amorphous-phase InGaZnO₄, Ga atom (with a share of the trapped electrons; neighbours O at 1.84, 1.91 and 1.91 Å; nearest metal In at 2.64 Å; 1.71 Å from the defect) at an O vacancy with one H 2.2 Å away (charge -1; as H on metal; the missing O was bonded to 1 In, 1 Ga and 1 Zn; the metals nearest to the vacant site are In at 1.6 Å, Ga at 1.7 Å, Zn at 2.5 Å, Zn at 2.7 Å and Ga at 3.7 Å) / r2SCAN ΔSCF (remark: not checked against measurements; a learned potential made the glass; metals trap two of the electrons, and in HSE06 such forms are almost never as stable as charge +1; without the cell's charged background, about 0.2 eV higher per unit of positive charge) / core-level Ga 2p binding-energy shift (relative to its element's mean in the defect-free film) -0.14 eV
monoclinic ZrO₂ (space group P2₁/c), Si atom occupying a Zr lattice site next to a Ti atom occupying a Zr lattice site, charge +1, spin 1/2, about C1 symmetry, nucleus: Zr with 7 O at 2.04 to 2.27 Å, 2.24 Å from the atom with the most spin / HSE06 (remark: a lower, rearranged state exists; the isotropic part is numerically unsure by about 3 MHz; the isotropic part lacks core polarization) / principal ⁹¹Zr hyperfine value (smallest in size) 5.58 MHz / principal ⁹¹Zr hyperfine value (middle in size) 6.04 MHz / principal ⁹¹Zr hyperfine value (largest in size) 6.69 MHz
diamond cubic Si (space group Fd-3m), Au on Si's site next to Se on Si's site, charge +2, spin 1/2, about Cs symmetry, nucleus: Si with 3 Si at 2.32 to 2.38 Å and 1 Au at 2.43 Å, 4.04 Å from the atom with the most spin, mean of 2 alike / HSE06 (remark: the isotropic part lacks core polarization) / isotropic ²⁹Si hyperfine coupling a -17.3 MHz / axial ²⁹Si hyperfine coupling b (A∥ = a + 2b) -9.33 MHz
AlCpI2 adsorbed on Al-terminated Ni2Al3(10-11) / rev-vdW-DF2 (remark: this method missed its lab check on binding energies; an adsorbate's ring lies on the surface, and has nearly left its metal; some starts fell apart, so it may be short-lived) / harmonic free energy of adsorption at 10 Pa (200 °C) -1.36 eV / harmonic free energy of adsorption at 10 Pa (300 °C) -1.05 eV / harmonic free energy of adsorption at 10 Pa (400 °C) -0.74 eV
a-InGaO (In:Ga = 1:1), Ga atom (bonded to 4 O; to 5 O without the defect; 3.49 Å from the defect) at interstitial H (charge -1; as a hydroxyl; nearest metals Ga at 2.6 Å, In at 2.6 Å, In at 2.6 Å, Ga at 3.1 Å and In at 3.2 Å) / r²SCAN (remark: not checked against measurements; a learned potential made the glass; it may ionize in a larger cell; metals trap two of the electrons, and in HSE06 such forms are almost never as stable as charge +1; includes a lasting rearrangement of the glass; without the cell's charged background, about 0.2 eV higher per unit of positive charge; with the core hole its sign may differ) / initial-state Ga 1s binding-energy shift (relative to its element's mean in the defect-free film) 0.10 eV / initial-state Ga 1s binding-energy shift (relative to the same atom without the defect) 0.07 eV
a-In–Ga–Zn–O with cation ratio In:Ga:Zn = 1:3:6, Zn atom (with a share of the trapped electrons; neighbours O at 1.93, 2.06 and 2.09 Å; nearest metal Ga at 2.47 Å; 1.67 Å from the defect) at an O vacancy holding one H (charge -1; as H on metal; the missing O was bonded to 1 Ga and 3 Zn; nearest metals Zn at 1.7 Å, Ga at 1.8 Å, Zn at 2.1 Å, Zn at 2.1 Å and Ga at 3.4 Å) / r²SCAN (remark: not checked against measurements; a learned potential made the glass; it may ionize in a larger cell; metals trap two of the electrons, and in HSE06 such forms are almost never as stable as charge +1; without the cell's charged background, about 0.2 eV higher per unit of positive charge; with the core hole its sign may differ) / initial-state Zn 1s binding-energy shift (relative to its element's mean in the defect-free film) 0.39 eV / initial-state Zn 1s binding-energy shift (relative to the same atom without the defect) 0.37 eV
monoclinic HfO₂, space group P21/c, doped with magnesium (6.25% of cation sites) and containing 3.12% compensating oxygen vacancies, Hf₃₀Mg₂O₆₂ SQS supercell, one configuration, matched to the polar phase's (001) plane at -2% biaxial strain, own lowest-energy orientation / HSE06 on r2SCAN+rVV10 geometries (remark: not checked against measurements) / calculated band gap (counting any defect levels) 5.48 eV
aqueous Si–N bond cleavage in Si(NH₂)₂(OH)-N(SiH₃)₂ (Si3N4 cluster model) by H2O with the assistance of NH₃, plus 3 explicit H2O, etchant conc. 1 M, proceeding associatively / r2SCAN-D4/SMD//B3LYP-D4 (remark: this method missed its lab check) / Gibbs energy of the reactant complex relative to the separated reactants (25 °C) 11.7 kJ/mol / Gibbs energy of the first transition state relative to the separated reactants (Si-O forms and 2 H transfers, 25 °C) 43.6 kJ/mol / Gibbs energy of the intermediate relative to the separated reactants (adduct, 25 °C) 2.6 kJ/mol / Gibbs energy of the second transition state relative to the separated reactants (Si-N breaks, 25 °C) 54.3 kJ/mol / Gibbs energy of the product complex relative to the separated reactants (25 °C) -31.9 kJ/mol
N on Si's site with added H near the interface of pseudomorphic Si0.75Ge0.25 on Si(001), 0.3 Å from interface 1 on the Si₀.₇₅Ge₀.₂₅ side / HISS (remark: one site in one model; not checked against measurements) / binding energy (positive if bound) relative to a free H atom (charge +1 before and after) 2.40 eV / binding energy (positive if bound) relative to a free H atom (charge -1 before and after) 2.12 eV
cubic Y₂O₃ (space group Ia-3), interstitial Ni, chemical potentials referenced to the elemental phases / HSE06 (remark: a lower state may be missing; a hybrid suits this metal reservoir poorly; not checked against measurements) / formation energy with Fermi level in mid gap 1.82 eV / most stable charge with Fermi level in mid gap 1 e / formation energy with Fermi level at valence band top (charge +3) -4.10 eV / formation energy with Fermi level at valence band top (charge +2) -3.82 eV / formation energy with Fermi level at valence band top (charge +1) -1.01 eV / formation energy with Fermi level at valence band top (charge 0) 2.83 eV
HfN (space group Fm-3m), free-standing 0.44 nm diameter [100] nanowire, Hf₃N₃ per period, 6 atoms in total / r²SCAN (remark: magnetic here, unlike the bulk, perhaps spuriously; another spin state competes) / density of states at the Fermi level 0.546 states/(eV atom)
decomposition of chemisorbed or physisorbed CH₂ to surface-bound CH and H on Co/Si-terminated CoSi₂(110) / r2SCAN+rVV10//rev-vdW-DF2 (remark: the same calculation in rev-vdW-DF2 missed its lab check; a much lower path may exist) / activation barrier from the adsorbed reactant 1.42 eV
GaF3(01-12) at its fivefold site, reaction Ga* + F* + H2(g) → GaH* + HF(g) at a top Ga atom (originally bonded to 5 F), 2.01 nm² cell / HSE06-D3(BJ)//r2SCAN+rVV10 (remark: not checked against measurements; a state may be metastable) / reaction energy of the ligand's uptake 1.12 eV
PtAl₂ (space group Fm-3m), free-standing 0.94 nm diameter [100] nanowire, Al₁₆Pt₈ per period, 24 atoms in total / r²SCAN (remark: this method missed its lab check on elements' work functions) / work function 4.09 eV
reaction Ni(tmeda)Cl2(g) + BH3(g) → Ni(s) + BHCl2(g) + 2 C2H2(g) + 2 HCN(g) + 6 H2(g), tmeda: tetramethylethylenediamine / optB88-vdW//rev-vdW-DF2 (remark: this method missed its lab check, putting depositions too far uphill) / electronic reaction energy 8.39 eV / reaction free energy with each gas at 1 bar (200 °C) 0.51 eV / reaction free energy with each gas at 1 bar (300 °C) -0.81 eV / reaction free energy with each gas at 1 bar (400 °C) -2.14 eV
short-circuited Pt/o-Hf₀.₅Zr₀.₅O₂/Pt heterostructure (polar Pca2_1 phase, all layers (111)-oriented), 6 cation planes thick, ordered alloy, fcc Pt strained to fit the film, abrupt single-domain model, polarization counted from cubic fluorite, with 1/2 O added for each outermost cation at its top interface, polarized away from the top interface / PBEsol on r2SCAN+rVV10 geometries (remark: the same calculation in HSE06 missed its lab check; an electrode reconstructed) / electron barrier (interface that the polarization points away from) 2.81 eV / electron barrier (interface that the polarization points toward) 2.12 eV / hole barrier (interface that the polarization points away from) 1.19 eV / hole barrier (interface that the polarization points toward) 1.87 eV
otherwise clean Ge(111)-2×2 with adatoms, reaction F* + H* → HF(g) (recombinative desorption) at an adatom and the nearest rest atom (Ge-F and Sn-H), surface supercell of 1.66 nm² / r2SCAN+rVV10 / F-H distance at the transition state (a bond that the reaction forms) 1.28 Å / Sn-H distance at the transition state (a bond that the reaction breaks) 1.91 Å / Ge-F distance at the transition state (a bond that the reaction breaks) 2.02 Å / lower bound on the transition state's imaginary frequency 930 cm-1
baddeleyite-type HfO₂, Ba atom occupying a Hf lattice site next to an O-site vacancy, charge -1, spin 1/2, on the O site with 3 Hf at a mean 2.08 Å, about C1 symmetry, nucleus: Hf with 6 O at 1.99 to 2.24 Å, 3.59 Å from the atom with the most spin / DD-PBE0 on HSE06 geometries (remark: hardly checked against measurements for such a metal; the orbital term is left out, and may be large; the isotropic part lacks core polarization) / isotropic ¹⁷⁷Hf hyperfine coupling a 129 MHz / axial ¹⁷⁷Hf hyperfine coupling b (A∥ = a + 2b) 12.1 MHz
SiOC(CF₃)(CHC(CF₃)(O))/Ir(100) / rev-vdW-DF2 (remark: some starts fell apart, so it may be short-lived) / net Bader charge on the adsorbate 0.40 e / work function change on adsorption (one adsorbate per 1.86 nm²) 0.03 eV / highest harmonic wavenumber of the adsorbate 3004 cm-1
MoP (space group P-6m2), vacancy-mediated migration of Sn, on the P sublattice, in a pair with one P vacancy / PBEsol on r2SCAN geometries (remark: not checked against measurements; activation energies built on it missed their lab check) / migration barrier (within the (001) plane) 2.17 eV / upper bound on the migration barrier (in all three dimensions) 4.21 eV / top of the highest hop in which the guest moves (above the lowest guest-vacancy pair) 2.17 eV
Mg substituting for one Ti atom at a depth of 5.1 Å in Si/Ti-terminated Ti₅Si₃(0001) / r2SCAN+rVV10 on rescaled rev-vdW-DF2 geometries (remark: the same calculation in rev-vdW-DF2 missed its lab check on pure metals; the slab may have a lower magnetic state) / substitution energy (Mg taken from solid Mg, Ti returned to solid Ti) 1.47 eV
4H-SiC, Ru atom occupying a Si lattice site, Si_h site, net magnetic moment 1 μB when the charge is +1 and 0 μB when it is 0 / HISS (remark: such values missed their lab check) / emission width at 0 K (electron capture at charge +1) 0.36 eV / emission width at 0 K (hole capture at charge 0) 0.36 eV
Cl on the Si site at the tetragonal MoSi₂(110)/N-terminated wurtzite AlN(000-1) coincidence interface, one impurity atom per 0.71 nm², near-coincidence match of 4:9 surface cells, in-plane rotation 0.1°, misfit accommodated by straining AlN -2.8% and -3.1% / RPBE (remark: the same calculation in r2SCAN missed its lab check; an idealized interface, with no sites tried inside the AlN; the conductor would break within itself first; the fracture surfaces are metastable; includes a transfer of charge that parted faces wouldn't have) / Rice-Wang change in the work of separation per solute atom (negative if embrittling) (solute on the AlN fracture surface) -1.55 eV
bare (111)-oriented platinum surface, ordered monolayer of the alkyne C6H10 (R-C≡CH → RCC* + ½ H2, R = butyl) / BEEF-vdW on rev-vdW-DF2 geometries (remark: this kind of calculation missed its lab check; at one density or more, includes a rearrangement of the surface) / packing density with the lowest energy per molecule (out of 3.75, 4.28 and 5) 4.28 molecules/nm²